First-principles data

r²SCAN+rVV10 gives an Al(111)/SrZn2P2(0001) junction, coincidence cell 4 a shortest interatomic distance across the interface of 2.57 Å and an interfacial dipole of -0.0746 eV.
r²SCAN+rVV10 gives Fm-3m Ca(111) on Immm Sr2PdO3(001) a shortest interatomic distance across the interface of 2.16 Å and an interfacial dipole of 0.795 eV.
r²SCAN+rVV10 predicts that P4/mmm MnAl(101) on Cmc21 Al4CO4(010) has a shortest interatomic distance across the interface of 1.86 Å and an interfacial dipole of 0.242 eV.
r²SCAN+rVV10 gives an Ag(100)/NaYS2(10-14) junction a shortest interatomic distance across the interface of 2.74 Å and an interfacial dipole of 1.02 eV.
r²SCAN+rVV10 predicts that Im-3m Na(110) on Pnma GdGaO3(100) has a shortest interatomic distance across the interface of 2.21 Å and an interfacial dipole of -0.842 eV.
r²SCAN+rVV10 predicts that a Pd(100)/hexagonal GaN(10-10) junction has a shortest interatomic distance across the interface of 2.05 Å and an interfacial dipole of 0.132 eV.
r²SCAN+rVV10 gives a WSi2(001)/SiO2(100) (P41212) junction, coincidence cell 4 a shortest interatomic distance across the interface of 1.65 Å.
r²SCAN+rVV10 gives a LaPd3(110)/Sr3P2O8(01-12) junction, coincidence cell 2 a shortest interatomic distance across the interface of 2.28 Å and an interfacial dipole of 1.12 eV.